SiCl4(a) → SiCl3(a) + Cl(a) on Si-terminated Mo3Si(110) predosed to a coverage of 14.8 F atoms/nm², periodic surface cell of 1.35 square nanometres by rev-vdW-DF2 (remark: this method missed its lab check on clean surfaces' barriers; the surface itself rearranges; the layer rearranges into a higher form than its reference, and a lower one may exist; the layer has a lower arrangement that the search missed; the barrier may be too high, as the path starts above the reactants' lowest state; may include a further rebuilding of the surface; no saddle was found on the path) -> maximum energy along the proposed path relative to the separately adsorbed products 2.16 eV
reaction AlH(CH3)2* → AlH(CH3)* + CH3* on Al-terminated γ-TiAl(110) precovered with 17.5 Al per nm², periodic surface cell of 1.37 square nanometres by RPBE//rev-vdW-DF2 (remark: the barrier may be far too high, as the top wasn't joined to the reactant; no saddle, as the path falls straight to the products) -> maximum energy along the proposed path relative to the separately adsorbed products 0.47 eV, apparent barrier along the proposed path, referenced to the gas-phase reactant -0.33 eV